First-principles data

According to GGA-PBEsol, Y<sub>2</sub>SiMoO<sub>8</sub> in I-4, No. 82 (-1.2% biaxial strain in the (001) plane) (remark: without LO-TO splitting) has a highest phonon wavenumber at q = 0 (without LO–TO splitting) of 886 cm-1.
At the SCAN level, W<sub>2</sub>Se<sub>2</sub>STe in Cm, No. 8 (remark: doubtful: it includes the strain energy of another functional's geometry) shows an alloy formation enthalpy from the Imm2 parent compounds W<sub>2</sub>S<sub>3</sub>Te and W<sub>2</sub>Se<sub>3</sub>Te of 7.642 meV per atom.
At the r2SCAN+D3(BJ) level, AsP<sub>7</sub> in P1, No. 1 shows an atomic volume of 20 Å³ per atom.
According to rev-vdW-DF2, ZrTaSnS6 in P3m1 has a density of states within about 0.2 eV of the Fermi energy of 0.283 states/eV per atom.